We ran r2SCAN+rVV10 on the band of the antisymmetric C-H stretch of CH3 bonded to Ir (2 modes per cell) at the reacting site after the step Pt(MeCp)Me3 → Pt(MeCp)Me2* + Me* on bare Ir(111) (1.0 nm² cell) (remark: such values missed their lab check in r2SCAN+rVV10; other bonds also changed, which the equation doesn't show; the product may have lower forms) and found that its intensity-weighted band center in the harmonic approximation is 3083 cm^-1, its Morse-corrected vibrational frequency is 2949 cm^-1 and its harmonic frequency ω of the deuterated analog (D for H) is 2284 cm^-1.
When the band of the Si-O stretch of OH bonded to Hf and Si (one mode per cell) at the reacting site before the step O-HfCl3* + H2Se → O-HfCl2(SeH)* + HCl (earlier: HfCl4 binds at O-H and loses Cl as HCl) on Q³ α-cristobalite SiO2(101) surface (4.9 SiOH nm⁻²) (cell covering 1.6 square nanometres) is calculated with rev-vdW-DF2 (remark: such values missed their lab check in r2SCAN+rVV10; less sure, as it couples to atoms that were held), the harmonic vibrational frequency is 800 cm^-1.